At the r2SCAN level, Zn₂IrMgLa [Imm2, orthorhombic] shows a field gradient Vzz (Ir) of -29.1 ×10²¹ V/m², a field gradient's asymmetry (Ir) of 0.21, a quadrupole coupling size (Ir) of 575 MHz and a highest NQR line (Ir) of 289 MHz.

According to r2SCAN, Ga₂La₂Sr [P4/mbm, tetragonal] has a field gradient Vzz (Ga) of -1.16 ×10²¹ V/m², a field gradient's asymmetry (Ga) of 0.43, a quadrupole coupling size (Ga) of 4.81 MHz and a highest NQR line (Ga) of 2.47 MHz.

According to r2SCAN, TmOsB4 [Pbam] has a field gradient Vzz (Os) of 6.57 ×10²¹ V/m², a field gradient's asymmetry (Os) of 0.60, a quadrupole coupling size (Os) of 137 MHz and a highest NQR line (Os) of 72.3 MHz.

At the r2SCAN level, Sn₂AuPd₉ [P4/mmm, tetragonal] shows a field gradient Vzz (Au) of 2.62 ×10²¹ V/m², a field gradient's asymmetry (Au) of 0.00, a quadrupole coupling size (Au) of 34.6 MHz and a highest NQR line (Au) of 17.3 MHz.

At the r2SCAN level, Pt₃Ir₃Hf₂ [Pmmm, orthorhombic] shows a field gradient Vzz (Hf) of 2.63 ×10²¹ V/m², a quadrupole coupling size (Hf) of 214 MHz and a highest NQR line (Hf) of 42.2 MHz.

According to r2SCAN, HgPd₆V [P4/mmm, tetragonal] has a field gradient Vzz (Hg) of 5.38 ×10²¹ V/m² and a field gradient's asymmetry (Hg) of 0.00.

According to r2SCAN, Hf2Fe3Ir [R-3m] has a field gradient Vzz (Ir) of -20.5 ×10²¹ V/m², a field gradient's asymmetry (Ir) of 0.00, a quadrupole coupling size (Ir) of 404 MHz and a highest NQR line (Ir) of 202 MHz.

According to r2SCAN, Ga₄Pt₂Pd₂Sr₃ [P3̄m1, trigonal] has a field gradient Vzz (Pt) of 21.8 ×10²¹ V/m² and a field gradient's asymmetry (Pt) of 0.00.

At the r2SCAN level, Hg3(AsO4)Cl [P213] shows a field gradient Vzz (Hg) of -27.5 ×10²¹ V/m², a field gradient's asymmetry (Hg) of 0.49, a quadrupole coupling size (Hg) of 257 MHz and a highest NQR line (Hg) of 133 MHz.

According to r2SCAN, Fe2AuAl [P4mm] has a field gradient Vzz (Au) of -13.6 ×10²¹ V/m², a field gradient's asymmetry (Au) of 0.00, a quadrupole coupling size (Au) of 179 MHz and a highest NQR line (Au) of 89.7 MHz.

At the r2SCAN level, ordered Sr₀.₅Ca₀.₅Pt₂ [F4̄3m, cubic] shows a field gradient Vzz (Pt) of -26.3 ×10²¹ V/m² and a field gradient's asymmetry (Pt) of 0.00.

At the r2SCAN level, OsFr₃F₇ [P4/mbm, tetragonal] shows a field gradient Vzz (Os) of 46.5 ×10²¹ V/m², a field gradient's asymmetry (Os) of 0.10, a quadrupole coupling size (Os) of 966 MHz and a highest NQR line (Os) of 484 MHz.

At the r2SCAN level, FeAu [P4/mmm] shows a field gradient Vzz (Au) of -3.06 ×10²¹ V/m², a field gradient's asymmetry (Au) of 0.00, a quadrupole coupling size (Au) of 40.5 MHz and a highest NQR line (Au) of 20.2 MHz.

At the r2SCAN level, Ir₂Rh₂Co [Immm, orthorhombic] shows a field gradient Vzz (Ir) of -6.17 ×10²¹ V/m², a field gradient's asymmetry (Ir) of 0.48, a quadrupole coupling size (Ir) of 122 MHz and a highest NQR line (Ir) of 63.1 MHz.

According to r2SCAN, PtNi₃LaB [P6/mmm, hexagonal] has a field gradient Vzz (Pt) of -17.7 ×10²¹ V/m² and a field gradient's asymmetry (Pt) of 0.00.

At the r2SCAN level, ZrAu2 [I4/mmm] shows a field gradient Vzz (Zr) of 0.01 ×10²¹ V/m², a field gradient Vzz (Au) of -3.89 ×10²¹ V/m², a field gradient's asymmetry (Au) of 0.00, a quadrupole coupling size (Au) of 51.4 MHz and a highest NQR line (Au) of 25.7 MHz.